First-principles data

orthorhombic perovskite O3RhSr was studied in r2SCAN meta-GGA, where its Rh–O nearest-neighbor distance equals 2.00 Å and its Sr–O nearest-neighbor distance equals 2.44 Å.
Ag7In4Ga (C2/m) was studied in r2SCAN meta-GGA, where its Ag–Ga nearest-neighbor distance equals 2.74 Å, its Ag–In nearest-neighbor distance equals 2.79 Å and its nearest-neighbour spacing d(Ag–Ag) equals 2.87 Å.
Within r2SCAN meta-GGA, the Y-Co compound YCo4 (No. 139) is found to have a nearest-neighbour spacing d(Co–Co) of 2.31 Å and an Y–Co nearest-neighbor distance of 3.03 Å.
Within r2SCAN meta-GGA, scandium palladium carbide (Sc6PdC4) (No. 63) is found to have a Sc–C nearest-neighbor distance of 2.18 Å and a Sc–Pd nearest-neighbor distance of 2.72 Å.
Within r2SCAN+rVV10, C13H16N2O2 (No. 9) is found to have a H–O nearest-neighbor distance of 1.01 Å, a H–N nearest-neighbor distance of 1.02 Å, a C–H nearest-neighbor distance of 1.08 Å, a C–O nearest-neighbor distance of 1.24 Å, a C–N nearest-neighbor distance of 1.29 Å and a nearest-neighbour spacing d(C–C) of 1.38 Å.
Within r2SCAN meta-GGA, the Zr-Ta-Al compound ZrTa2Al4 (No. 139) is found to have a nearest-neighbour spacing d(Al–Al) of 2.63 Å, a nearest-neighbour spacing d(Ta–Ta) of 2.70 Å and a Zr–Al nearest-neighbor distance of 2.90 Å.
the Ba-Au compound Ba3Au (No. 63) was studied in r2SCAN+rVV10, where its Ba–Au nearest-neighbor distance equals 3.27 Å.
the Mn-Co-Al compound MnCoAl12 (No. 38) was studied in r2SCAN meta-GGA, where its Co–Al nearest-neighbor distance equals 2.42 Å and its Mn–Al nearest-neighbor distance equals 2.44 Å.
sodium manganese bromide (NaMn5Br12) (No. 12) was studied in r2SCAN+U+rVV10, where its Mn–Br nearest-neighbor distance equals 2.59 Å and its Na–Br nearest-neighbor distance equals 2.85 Å.
Ba8In2Ge (C2/m) was studied in r2SCAN meta-GGA, where its Ba–Ge nearest-neighbor distance equals 3.42 Å and its Ba–In nearest-neighbor distance equals 3.56 Å.
Within r2SCAN meta-GGA, Mg2VRh5B2 (P4/mbm) is found to have a Rh–B nearest-neighbor distance of 2.15 Å, a V–Rh nearest-neighbor distance of 2.57 Å and a Mg–B nearest-neighbor distance of 2.64 Å.
Zr4CuInN2 (P-6m2) was studied in r2SCAN meta-GGA, where its Zr–N nearest-neighbor distance equals 2.27 Å, its Zr–Cu nearest-neighbor distance equals 2.81 Å and its Zr–In nearest-neighbor distance equals 3.12 Å.
Within r2SCAN+rVV10, Br3Cd2Cl4Cs3 (No. 71) is found to have a Cd–Cl nearest-neighbor distance of 2.57 Å, a Cd–Br nearest-neighbor distance of 2.73 Å, a Cs–Cl nearest-neighbor distance of 3.42 Å and a Cs–Br nearest-neighbor distance of 3.61 Å.
Within r2SCAN meta-GGA, BeGeO4Pb (No. 8) is found to have a Be–O nearest-neighbor distance of 1.62 Å, a Ge–O nearest-neighbor distance of 1.74 Å and a Pb–O nearest-neighbor distance of 2.30 Å.
Within r2SCAN+rVV10, CH3N5 (No. 19) is found to have a H–N nearest-neighbor distance of 1.01 Å, a nearest-neighbour spacing d(N–N) of 1.28 Å and a C–N nearest-neighbor distance of 1.33 Å.
rubidium potassium gallium chloride (Rb2KGaCl6) (No. 164) was studied in r2SCAN+rVV10, where its Ga–Cl nearest-neighbor distance equals 2.39 Å, its K–Cl nearest-neighbor distance equals 3.05 Å and its Rb–Cl nearest-neighbor distance equals 3.29 Å.
Within r2SCAN meta-GGA, SrCuPuS3 (Cmcm) is found to have a Cu–S nearest-neighbor distance of 2.32 Å, a Pu–S nearest-neighbor distance of 2.79 Å and a Sr–S nearest-neighbor distance of 3.00 Å.
Within r2SCAN meta-GGA, the Ce-Rh compound CeRh (No. 63) is found to have a Ce–Rh nearest-neighbor distance of 2.78 Å.
Within r2SCAN+rVV10, CsNd2CuSe4 (Cmcm) is found to have a Cu–Se nearest-neighbor distance of 2.46 Å, a Nd–Se nearest-neighbor distance of 2.89 Å and a Cs–Se nearest-neighbor distance of 3.45 Å.
Within r2SCAN meta-GGA, gold tin antimonide (Au5SnSb2) (No. 11) is found to have an Au–Sb nearest-neighbor distance of 2.76 Å and an Au–Sn nearest-neighbor distance of 2.78 Å.
the Zr-In-Bi compound Zr2InBi2 (No. 127) was studied in r2SCAN+rVV10, where its Zr–Bi nearest-neighbor distance equals 3.01 Å and its Zr–In nearest-neighbor distance equals 3.04 Å.
Within r2SCAN meta-GGA, the Nb-Ir-Pt compound Nb3Ir2Pt (No. 123) is found to have a Nb–Ir nearest-neighbor distance of 2.77 Å and a nearest-neighbour spacing d(Pt–Pt) of 2.84 Å.
the Zr-Pd-Ag compound ZrPdAg (No. 194) was studied in r2SCAN meta-GGA, where its Zr–Pd nearest-neighbor distance equals 2.74 Å and its nearest-neighbour spacing d(Ag–Ag) equals 2.78 Å.
Within r2SCAN meta-GGA, Li2Sn(OH)6·2H2O (No. 14) is found to have an O–H nearest-neighbor distance of 0.96 Å, a Li–O nearest-neighbor distance of 1.92 Å and a Sn–O nearest-neighbor distance of 2.06 Å.